Simulation summary

- gaseous CoHCl2I: ωB97M-V//ωB97X-D3(BJ) (remark: spin-contaminated; a species has a lower, rearranged form) energy of the quartet relative to the doublet 4.9 kJ/mol